Simulation summary

Compound	Case	Method	Remark	Result
amorphous indium-zinc oxide (2:1 In:Zn)	O atom (neighbours Zn at 1.98 Å (which has 4 O), Zn at 2.00 Å (4 O), Zn at 2.16 Å (4 O), In at 2.20 Å (5 O); 1.61 Å from the defect) at an O vacancy (charge +2; the missing O was bonded to 1 In and 3 Zn; nearest metals Zn at 1.8 Å, Zn at 2.0 Å, In at 2.7 Å, Zn at 2.7 Å and In at 3.3 Å), broadening = 1 eV, energy calibrated to expt. ZnO peak	LAK with a full core hole on r2SCAN geometries	not checked against measurements; a learned potential made the glass	maximum cross-section σ_max of the 1st of 2 O K-edge absorption peaks 1.09 Mb; oxygen K-edge photoabsorption cross section at peak 2 of 2 0.77 Mb
amorphous mixed oxide of indium, gallium and zinc in the atomic proportions 3:2:1	O atom (neighbours Ga at 1.86 Å (which has 4 O), Ga at 1.88 Å (4 O), In at 2.07 Å (5 O)), quenched structure 2, no defects, broadening of 1 eV, energy axis shifted so the ZnO peak matches experiment	r2SCAN with a full core hole	not checked against measurements; a learned potential made the glass	maximum cross-section σ_max of the 1st of 3 O K-edge absorption peaks 1.14 Mb; oxygen K-edge photoabsorption cross section at peak 2 of 3 0.88 Mb; O K-edge absorption cross section at the 3rd of 3 peaks 0.86 Mb
amorphous mixed oxide of indium, gallium and zinc in the atomic proportions 2:3:1	O atom (neighbours Ga at 1.90 Å (which has 3 O), Zn at 1.94 Å (4 O), In at 2.13 Å (5 O); 1.94 Å from the defect) at an O vacancy (charge 0; the missing O was bonded to 2 In, 1 Ga and 1 Zn; nearest metals Ga at 1.6 Å, In at 1.7 Å, Zn at 2.1 Å, In at 2.5 Å and In at 3.5 Å), broadening = 1 eV, energy calibrated to expt. ZnO peak	r2SCAN with a full core hole	not checked against measurements; a learned potential made the glass	maximum cross-section σ_max of the 1st of 3 O K-edge absorption peaks 1.05 Mb; oxygen K-edge photoabsorption cross section at peak 2 of 3 0.87 Mb; O K-edge absorption cross section at the 3rd of 3 peaks 0.51 Mb
amorphous gallium-zinc oxide (5:1 Ga:Zn)	O atom (neighbours Ga at 1.84 Å (which has 4 O), Ga at 1.86 Å (4 O), Zn at 1.99 Å (4 O)), quenched structure 4, no defects, broadening of 1 eV, energy axis shifted so the ZnO peak matches experiment	r2SCAN with half a core hole	not checked against measurements; a learned potential made the glass	maximum cross-section σ_max of the 1st of 4 O K-edge absorption peaks 1.38 Mb; oxygen K-edge photoabsorption cross section at peak 2 of 4 1.33 Mb; O K-edge absorption cross section at the 3rd of 4 peaks 0.52 Mb; O K-edge absorption cross section at the 4th of 4 peaks 0.49 Mb
amorphous In-Ga oxide (In:Ga = 1:2)	O atom (neighbours Ga at 1.88 Å (which has 5 O), Ga at 2.08 Å (5 O), In at 2.17 Å (5 O), In at 2.34 Å (5 O); 1.56 Å from the defect) at an O vacancy (charge +2; the missing O was bonded to 2 In and 1 Ga; nearest metals Ga at 2.0 Å, In at 2.1 Å, In at 2.5 Å, In at 3.0 Å and In at 3.2 Å), 1 eV broadening, energy scale calibrated to ZnO's measured peak	r2SCAN with half a core hole	not checked against measurements; a learned potential made the glass	maximum cross-section σ_max of the 1st of 2 O K-edge absorption peaks 1.36 Mb; oxygen K-edge photoabsorption cross section at peak 2 of 2 0.88 Mb
amorphous indium-zinc oxide (1:5 In:Zn)	O atom (of a hydroxyl; neighbours Zn at 1.99 Å (which has 4 O), Zn at 2.07 Å (4 O), In at 2.17 Å (5 O); H at 1.022 Å; 1.02 Å from the defect) at interstitial H (charge +1; as a hydroxyl; nearest metals Zn at 2.4 Å, Zn at 2.5 Å, Zn at 2.5 Å, Zn at 2.6 Å and In at 2.7 Å), broadening = 1 eV, energy calibrated to expt. ZnO peak	r2SCAN with a full core hole	not checked against measurements; a learned potential made the glass	maximum cross-section σ_max of the 1st of 3 O K-edge absorption peaks 0.86 Mb; oxygen K-edge photoabsorption cross section at peak 2 of 3 1.58 Mb; O K-edge absorption cross section at the 3rd of 3 peaks 0.51 Mb
low-density a-InGaZnO4 model with ρ = 5.53 g·cm⁻³	O atom (neighbours Ga at 1.90 Å (which has 4 O), Zn at 1.96 Å (5 O), In at 2.07 Å (4 O); 2.66 Å from the defect) at an O vacancy (charge 0; the missing O was bonded to 4 In; nearest metals In at 2.0 Å, In at 2.1 Å, In at 2.5 Å, In at 2.5 Å and Ga at 3.5 Å), broadening = 1 eV, energy calibrated to expt. ZnO peak	r2SCAN with half a core hole	not checked against measurements; a learned potential made the glass	maximum cross-section σ_max of the 1st of 3 O K-edge absorption peaks 1.16 Mb; oxygen K-edge photoabsorption cross section at peak 2 of 3 1.10 Mb; O K-edge absorption cross section at the 3rd of 3 peaks 0.43 Mb
amorphous mixed oxide of indium, gallium and zinc in the atomic proportions 2:1:3	O atom (neighbours Zn at 1.97 Å (which has 4 O), In at 2.10 Å (5 O), In at 2.13 Å (6 O), Zn at 2.19 Å (5 O)), quenched structure 6, no defects, broadening of 1 eV, energy axis shifted so the ZnO peak matches experiment	r2SCAN with a full core hole	not checked against measurements; a learned potential made the glass	maximum cross-section σ_max of the 1st of 2 O K-edge absorption peaks 1.15 Mb; oxygen K-edge photoabsorption cross section at peak 2 of 2 0.39 Mb
amorphous indium-gallium oxide (2:1 In:Ga)	O atom (neighbours Ga at 2.13 Å (which has 6 O), In at 2.14 Å (6 O), In at 2.18 Å (7 O), In at 2.23 Å (6 O)), quenched structure 2, no defects, broadening of 1 eV, energy axis shifted so the ZnO peak matches experiment	r2SCAN with half a core hole	not checked against measurements; a learned potential made the glass	maximum cross-section σ_max of the 1st of 2 O K-edge absorption peaks 1.05 Mb; oxygen K-edge photoabsorption cross section at peak 2 of 2 1.15 Mb
amorphous indium-zinc oxide (5:1 In:Zn)	O atom (neighbours Zn at 1.94 Å (which has 4 O), In at 2.10 Å (6 O), In at 2.29 Å (5 O), In at 2.34 Å (5 O)), defect-free melt-quenched model 7, after rearrangement to a lower-energy configuration, 1 eV broadening, energies calibrated against the measured peak of ZnO	r2SCAN with half a core hole	not checked against measurements; a learned potential made the glass	maximum cross-section σ_max of the 1st of 3 O K-edge absorption peaks 1.05 Mb; oxygen K-edge photoabsorption cross section at peak 2 of 3 0.83 Mb; O K-edge absorption cross section at the 3rd of 3 peaks 0.85 Mb
amorphous mixed oxide of indium, gallium and zinc in the atomic proportions 1:3:2	O atom (of a hydroxyl; neighbours Ga at 1.83 Å (which has 4 O), Zn at 1.92 Å (4 O); H at 0.981 Å; 0.98 Å from the defect) at interstitial H (charge +1; as a hydroxyl; nearest metals Ga at 2.4 Å, Zn at 2.6 Å, Ga at 2.7 Å, Ga at 2.9 Å and Zn at 3.0 Å), broadening = 1 eV, energy calibrated to expt. ZnO peak	r2SCAN with a full core hole	not checked against measurements; a learned potential made the glass	maximum cross-section σ_max of the 1st of 2 O K-edge absorption peaks 1.54 Mb; oxygen K-edge photoabsorption cross section at peak 2 of 2 0.43 Mb
amorphous gallium-zinc oxide (1:5 Ga:Zn)	O atom (neighbours Zn at 1.88 Å (which has 4 O), Zn at 1.97 Å (4 O), Zn at 2.01 Å (4 O), Zn at 2.06 Å (4 O)), quenched structure 1, no defects, broadening of 1 eV, energy axis shifted so the ZnO peak matches experiment	r2SCAN with half a core hole	not checked against measurements; a learned potential made the glass	maximum cross-section σ_max of the 1st of 3 O K-edge absorption peaks 1.36 Mb; oxygen K-edge photoabsorption cross section at peak 2 of 3 0.49 Mb; O K-edge absorption cross section at the 3rd of 3 peaks 0.51 Mb
amorphous mixed oxide of indium, gallium and zinc in the atomic proportions 1:2:1	O atom (neighbours Ga at 1.81 Å (which has 4 O), Zn at 2.01 Å (4 O), Zn at 2.06 Å (5 O), In at 2.24 Å (7 O)), quenched structure 5, no defects, broadening of 1 eV, energy axis shifted so the ZnO peak matches experiment	r2SCAN with half a core hole	not checked against measurements; a learned potential made the glass	maximum cross-section σ_max of the 1st of 4 O K-edge absorption peaks 0.63 Mb; oxygen K-edge photoabsorption cross section at peak 2 of 4 1.01 Mb; O K-edge absorption cross section at the 3rd of 4 peaks 1.00 Mb; O K-edge absorption cross section at the 4th of 4 peaks 1.09 Mb
amorphous indium-zinc oxide (1:2 In:Zn)	O atom (of a hydroxyl; neighbours Zn at 2.03 Å (which has 5 O), Zn at 2.05 Å (4 O), In at 2.26 Å (6 O); H at 0.969 Å; 0.97 Å from the defect) at interstitial H (charge +1; as a hydroxyl; nearest metals Zn at 2.4 Å, Zn at 2.4 Å, Zn at 2.5 Å, Zn at 2.6 Å and In at 2.8 Å), broadening = 1 eV, energy calibrated to expt. ZnO peak	r2SCAN with half a core hole	not checked against measurements; a learned potential made the glass	maximum cross-section σ_max of the 1st of 2 O K-edge absorption peaks 0.90 Mb; oxygen K-edge photoabsorption cross section at peak 2 of 2 1.30 Mb
amorphous Ga-Zn oxide (Ga:Zn = 2:1)	O atom (of a hydroxyl; neighbours Ga at 1.89 Å (which has 4 O), Ga at 2.14 Å (5 O); H at 0.979 Å; 0.98 Å from the defect) at interstitial H (charge +1; as a hydroxyl; nearest metals Ga at 2.3 Å, Ga at 2.6 Å, Ga at 2.7 Å, Ga at 3.1 Å and Ga at 3.3 Å), 1 eV broadening, energy scale calibrated to ZnO's measured peak	LAK with a full core hole on r2SCAN geometries	not checked against measurements; a learned potential made the glass; includes a lasting rearrangement of the glass	maximum cross-section σ_max of the 1st of 2 O K-edge absorption peaks 1.62 Mb; oxygen K-edge photoabsorption cross section at peak 2 of 2 0.90 Mb